Computed values

aminated m-HfO2(001) with 3.8 bridging NH2/nm² and 3.8 bridging OH/nm², reaction N-H* + MoCl5 → N-MoCl4* + HCl, 1.06 nm² cell by optB88-vdW//r²SCAN+rVV10 (remark: not checked against measurements; other bonds change too; the slab has a lower form) -> ΔE_r for forming the adsorbed products from the non-interacting reactants -2.16 eV, energy of the separated products relative to the separated reactants -1.58 eV, desorption energy E_des of the gas-phase product 0.58 eV
TiN(111) fully covered by NH groups sitting where the next N atoms would be, (cyclopentadienyl)tris(dimethylamido)hafnium adsorbed, 0.93 nm² cell, gas at 10 Pa by transition-state theory on optB88-vdW//r²SCAN+rVV10 (remark: not checked against measurements) -> log10 of the fractional coverage of physisorbed or chemisorbed intact molecules in equilibrium with the gas at 250 °C, not counting reactions -5.5
bare (110) face of tungsten, tris(methylcyclopentadienyl)yttrium adsorbed on a full inhibitor layer of aniline (bound by aniline → C6H6N* + ½ H2; 2.7 per nm²), less one molecule per cell,, 1.48 nm² cell by rev-vdW-DF2//r²SCAN+rVV10 (remark: not checked against measurements) -> molecular adsorption energy (negative if bound) -1.32 eV
amorphous Al2O3 with 7.2 OH/nm², MoCl5 adsorbed on a full inhibitor layer of trimethoxy(phenyl)silane (bound by SiPh(OMe)3 + H* → SiC8H11O2* + CH4O; 1.8 per nm²), less one molecule per cell,, 1.11 nm² cell by transition-state theory on r²SCAN+rVV10 (remark: not checked against measurements; one patch of a glass that a learned potential made; the slab has a lower form; with estimated vibrations) -> k_B T² d ln k_des/dT for molecular desorption at 400 °C 1.66 eV, base-10 logarithm of the Arrhenius A factor for non-dissociative desorption in s⁻¹ at 400 °C 18.2, log10 of the rate constant for non-dissociative desorption in s⁻¹ at 250 °C 2.2, log10 of the rate constant for non-dissociative desorption in s⁻¹ at 400 °C 5.8, log10 of the rate constant for non-dissociative desorption in s⁻¹ at 550 °C 8.0
bare (110) face of molybdenum, reaction InCp → In* + C5H5* (InCp = (cyclopentadienyl)indium) at a full inhibitor layer of aniline (bound by aniline → C6H6N* + ½ H2; 2.6 per nm²), less one molecule per cell,, 1.54 nm² cell by r²SCAN+rVV10 (remark: not checked against measurements) -> apparent activation energy relative to the separated reactants -1.58 eV, transition-state energy relative to the adsorbed state 0.32 eV, inhibitor-induced shift in transition-state energy (inhibited minus uninhibited surface, each at its best site) 1.01 eV, ΔE_r for forming the adsorbed products from the non-interacting reactants -2.17 eV
bare (111) face of copper, reaction Ru(EtCp)2 → Ru(EtCp)* + EtCp* (Ru(EtCp)2 = bis(ethylcyclopentadienyl)ruthenium) at a full inhibitor layer of butanoic acid (bound by nPrCOOH → C4H7O2* + ½ H2; 6.1 per nm²), 1.48 nm² cell, gas at 10 Pa by transition-state theory on rev-vdW-DF2//r²SCAN+rVV10 (remark: not checked against measurements; a surface atom is drawn up, over an unknown barrier; from a constrained structure, not a true saddle; the final products' energy is unknown; the inhibitors move aside, over an unknown barrier; with estimated vibrations) -> log10 of net reaction events per site per second at 150 °C, disregarding competing reactions -44.4, log10 of net reaction events per site per second at 250 °C, disregarding competing reactions -36.0, log10 of net reaction events per site per second at 350 °C, disregarding competing reactions -30.3
non-crystalline Si3N4 with 4.3 surface NH2 and 4.3 surface NH per square nanometer, reaction N-[C6H12BO2]* + HfCl4 → N-HfCl3* + [C6H12BO2]Cl at a full inhibitor layer of pinacolborane (bound by HBpin + H* → BC6H12O2* + H2; 1.7 per nm²), 1.16 nm² cell by optB88-vdW//r²SCAN+rVV10 (remark: not checked against measurements; an unconfirmed saddle; its edge-sharing tetrahedra may be unusually reactive; one patch of a glass that a learned potential made; the slab has a lower form) -> apparent activation energy relative to the separated reactants 0.07 eV, transition-state energy relative to the adsorbed state 1.69 eV
bare (0001) face of ruthenium, tris(acetylacetonato)ruthenium adsorbed on a full inhibitor layer of (dimethylamino)trimethylsilane (bound by SiMe3(NMe2) → SiC5H14N* + ½ H2; 1.9 per nm²), 1.57 nm² cell by rev-vdW-DF2//r²SCAN+rVV10 (remark: not checked against measurements) -> molecular adsorption energy (negative if bound) -0.84 eV
methylated amorphous SiO2 (a model of SiOCH), with 2.8 Si-CH3 and 1.4 OH per nm², carrying the product of O-H* + MoCp2H2 → O-MoH2(C5H5)* + CpH, reaction MoH2(C5H5)* + H2 → MoH3(C5H5)* + H* (with that H on an atom that held the fragment), 1.45 nm² cell by r²SCAN+rVV10 (remark: one patch of a glass that a learned potential made; the slab may have a lower form) -> H–O separation at the saddle point for the bond that forms 1.05 Å, Mo–H separation at the saddle point for the bond that forms 1.84 Å, H-H distance at the transition state, for a bond that the reaction breaks 1.29 Å, lower bound on the imaginary frequency of the transition state 658 cm^-1